Calculated properties

Formula & Space group & Case & Method & Remark & Result \\
\hline
AuPt2 & - & (0001)-oriented slab, parent-cubic {111} orientation, with a thickness of about 14 Å & DFT (PBEsol) & - & a 2.785 angstrom; ⟨dNN⟩ 2.783 angstrom; thickness excluding van der Waals radii 11.66 angstrom \\
LaPd6Si4 & P-6m2 & Ga substituting for Si (9-fold site), 1 of 12 replaced & DFT (PBEsol) & - & substitutional energy 0.12 eV \\
Zr2TiN2 & C2/m & neutral Ti-on-Zr antisite (4-fold site), 30-atom cell, from the pure elements & optPBE-vdW & doubtful: it includes the strain energy of another functional's geometry & energy of formation 0.15 eV \\
CoNiZnGe & F-43m & (110) surface, 8.1 Å film & HSE12s & doubtful: it includes the strain energy of another functional's geometry & surface energy γ 1.09 J/m2 \\